## CuGaMg$_2$Se$_4$ (I$\bar{4}$2m, no. 121), +2.4% strain applied along the [110] axis
HISS+SOC results
calculated smallest direct gap: 2.561 eV

## scandium orthotantalate (I4$_1$md, no. 109)
DFT-LDA results
calculated smallest direct gap: 3.416 eV

## KIrS2 (P-3m1)
hybrid DFT (HSE06) results
calculated smallest direct gap: 2.517 eV

## Na$_2$PSe$_4$Tl (I$\bar{4}$2m, no. 121), at 6 GPa
HSE12s results
calculated smallest direct gap: 2.711 eV